Simulation summary

Ba12Sr5RhU6O36 in P-1
functional: DFT-HSE06
theoretical bandgap energy: 2.96 eV

beryllium difluoride in C2/m
functional: DFT-HSE06
theoretical bandgap energy: 10.28 eV